Simulation summary

HSE06 gives a Si vacancy with 3 N in place of 3 C beside it near the interface of SiO2 on the polar faces of 4H-SiC (3.2 Å into the 4H-SiC from interface 1, the Si face, (0001), of 4H-SiC against SiO2) (remark: one site in one model; this method missed its lab check) a transition level above valence band of 4H-SiC (0/-1) of 1.45 eV.